Calculated properties

delafossite AgInO2 in R-3m, Zn_In, 1 in 7 | DFT-HSE06 | calculated E_LUMO − E_HOMO: 0.000 eV | largest atomic spin magnetic moment: 0.097 μ_B
Sn2GeSi9 in P1, neutral Sn interstitial, 24-atom cell | AM05 | calculated E_LUMO − E_HOMO: 0.000 eV
Sn2WMoS8 in P-6m2, Cl substituting for S (site 2 of 4), 3.12% Cl | DFT (LDA) | calculated E_LUMO − E_HOMO: 0.000 eV
chalcopyrite AgAlS2, Ir_Al, 1 in 8 | DFT-HSE06 | calculated E_LUMO − E_HOMO: 0.000 eV | net spin magnetisation per cell: 2 μ_B | largest atomic spin magnetic moment: 1.217 μ_B
BaSc2Se4O12 in P-1, neutral Sc_i, 38-atom cell | DFT-PBEsol | calculated E_LUMO − E_HOMO: 0.137 eV
ordered Cd0.125Zn0.875O in P3m1, Ga_Cd, 1 in 4 | DFT-HSE06 | calculated E_LUMO − E_HOMO: 0.000 eV
Pt7SbS8 in P1, far pair | DFT-HSE06 | calculated E_LUMO − E_HOMO: 0.000 eV
Li4NbFe3O12 in P2, neutral Fe_Li (site 4 of 4), 40-atom cell | DFT-PBEsol (remark: not the ground state) | calculated E_LUMO − E_HOMO: 0.000 eV
SrMg5Bi4 in P-3m1, neutral V_Mg (6-fold site), 40-atom cell | DFT (LDA) | calculated E_LUMO − E_HOMO: 0.000 eV
BaSrPt in F-43m, Al substituting for Pt, 1 in 8 | DFT-r2SCAN (remark: doubtful: the moment doesn't fit the electron count, so bands are partly filled on this k-mesh) | calculated E_LUMO − E_HOMO: 0.000 eV
BeAg2SnS4 in I-42m, Bi_Sn, 1 in 4 | DFT-PBEsol | calculated E_LUMO − E_HOMO: 0.000 eV
Si2GeSn in I212121, neutral Ge vacancy, 32-atom cell | DFT-HSE06 | calculated E_LUMO − E_HOMO: 0.000 eV
pyrite-type SiN2, Ti_Si, 1 in 16 | MN12-L | calculated E_LUMO − E_HOMO: 2.848 eV
orthorhombic HgO, Bi_Hg, 6.25% Bi | r2SCAN+D3(BJ) | calculated E_LUMO − E_HOMO: 0.000 eV
Hg2ZnSTe2 in Cm | DFT (LDA) | calculated E_LUMO − E_HOMO: 0.000 eV
CdHg5Te6 in P1 | rev-vdW-DF2 | calculated E_LUMO − E_HOMO: 0.000 eV